Calculated properties

## L12 Au3Cu, point defect Mn_Cu, with 25% manganese
PBEsol+SOC results
mean density of states in a window of roughly ±0.4 eV centred on EF: 0.351 states/eV per atom
total spin moment per cell: 4.626 μB
largest single-site spin moment (m_max): 4.074 μB
largest orbital moment magnitude on any atom: 0.012 μB

## Mg3La3PdAu2 (P31m)
r²SCAN+SOC results
mean density of states in a window of roughly ±0.4 eV centred on EF: 0.776 states/eV per atom

## RuPtNiAl3 (P4mm), (110) surface, 6.4 Å film
HISS results
remark: doubtful
electron work function: 4.95 eV

## Cr3Ru (P4/mmm), point defect Cu_Cr (13-fold site), 1 out of 24
DFT (r2SCAN) results
remark: doubtful
mean density of states in a window of roughly ±0.4 eV centred on EF: 0.722 states/eV per atom
spin polarization P close to the Fermi level: 50.57 %
total spin moment per cell: 10.42 μB
largest single-site spin moment (m_max): 1.943 μB

## CaGa4O7 (C2/c)
M06-2X results
calculated widest DOS gap near the Fermi level EF: 7.695 eV
calculated E_gap (HOMO-LUMO): 7.695 eV

## ordered CuIn0.5Al0.5S2 (I-42m)
DFT (PBEsol) results
volume: 19.4 Å^3/atom

## LiScPb2O6 (R3)
SevenNet-0 (machine-learned potential) results
E_form: -1.70 eV per atom

## L12 Fe3Ge, point defect Ru_Ge, 1 out of 8
hybrid DFT (HSE06) results
remark: doubtful
total spin moment per cell: 71.52 μB

## IrCoPbO6 (P-31m)
DFT (r2SCAN) results
remark: doubtful
mean density of states in a window of roughly ±0.4 eV centred on EF: 0.608 states/eV per atom
spin polarization P close to the Fermi level: -22.15 %

## Ba2TiRuO6 (I4/mmm), neutral O interstitial, 30-atom cell
PBEsol+DMFT results
largest persistent d-electron local moment in the paramagnet: 1.660 μB
maximum equal-time d-shell moment: 2.041 μB

## ordered Cd0.5Hg0.5S0.5Se0.5 (Pmn21), (100) facet, 4.2 Å thick film
HISS results
VBM depth below vacuum: 6.63 eV

## AmI2 (P21/c), (001) facet, 11.4 Å thick film
hybrid DFT (HSE06) results
remark: doubtful: it includes the strain energy of another functional's geometry
specific surface energy: 0.26 J/m2

## ScPtPd6 (P4/mmm), neutral point defect Pd_Pt, vs. pure elements, 32 atoms/cell
DFT (r2SCAN) results
formation enthalpy: 0.02 eV

## LuAuAl (P31m), Zn substituting for Al, 1 in 9
hybrid DFT (HSE06) results
mean density of states in a window of roughly ±0.4 eV centred on EF: 0.416 states/eV per atom

## CsK2CdF5 (Immm), (100) facet, 8.7 Å thick film
DFT (PBEsol) results
electron affinity χ: 1.56 eV

## Ge3Si2C (P3m1), (11-20) surface, 7.4 Å film
DFT (r2SCAN) results
mean density of states in a window of roughly ±0.2 eV centred on EF: 0.211 states/eV per atom

## ordered ScSe0.8S0.2 (Immm), (010) facet, 10.7 Å thick film
DFT (r2SCAN) results
specific surface energy: 0.46 J/m2

## ZrCuSiP (P4/nmm), neutral point defect V_Zr, vs. pure elements, 32 atoms/cell
DFT (LDA) results
remark: doubtful: it includes the strain energy of another functional's geometry
formation enthalpy: 5.12 eV

## ordered Ta1.5Nb0.5WRu (Pmm2), neutral point defect V_Ta (site 2 of 3), 32-atom host supercell
hybrid DFT (HSE06) results
mean density of states in a window of roughly ±0.4 eV centred on EF: 0.422 states/eV per atom

## Ca2Pd3 (P4/mbm), (100) facet, 3.5 Å thick film
DFT (PBEsol) results
remark: doubtful
electron work function: 3.17 eV

## Rh2PdZn3 (P4/mmm)
DFT (r2SCAN) results
cell parameter a: 3.002 Å
unit-cell edge length c: 8.976 Å
mass density: 10.44 g/cm³
average nearest-neighbour interatomic distance: 2.582 Å
shortest interatomic distance d_min: 2.568 Å

## L12 Fe3Ni (Pm-3m), (111) surface, 4.0 Å film
DFT (PBEsol) results
specific surface energy: 2.52 J/m2

## CaAu5GaGe (Imm2)
HSEsol results
calculated band-gap energy: 0.00 eV

## CaRh2GaSi (I4mm), point defect Al_Ga, 1 out of 5
hybrid DFT (HSE06) results
mean density of states in a window of roughly ±0.4 eV centred on EF: 0.315 states/eV per atom

## TaCo4Al3 (I4/mmm), (100) facet, 4.1 Å thick film
hybrid DFT (HSE06) results
calculated band-gap energy: 0.00 eV

## ordered Ba0.5Sr0.25Ca0.25 (P4/mmm), point defect Y_Sr, 1 out of 8
BLYP results
mean density of states in a window of roughly ±0.4 eV centred on EF: 1.327 states/eV per atom

## Ba2AuTe2F2 (P-4m2)
HSE12 results
mean density of states in a window of roughly ±0.4 eV centred on EF: 0.350 states/eV per atom

## BaNi2Ge (R-3m)
DFT (PBEsol) results
remark: without LO-TO splitting
highest optical phonon frequency at Γ: 263 cm^-1

## eulytite (Bi4Si3O12), point defect Cd_Bi, 1 out of 8
DFT (LDA) results
remark: doubtful: the moment doesn't fit the electron count, so bands are partly filled on this k-mesh
total spin moment per cell: 0.600 μB
largest single-site spin moment (m_max): 0.033 μB

## C14 Laves phase TaV2, (10-10) facet, 4.4 Å thick film
hybrid DFT (HSE06) results
electron work function: 4.11 eV

## Ba2LaTaO6 (C2/m), point defect Cs_Ba, 1 out of 8
DFT (r2SCAN) results
total spin moment per cell: 1 μB
largest single-site spin moment (m_max): 0.067 μB

## MnRhCl6 (C2)
DFT (r2SCAN) results
magnetic moment per atom: 0.50 μB/atom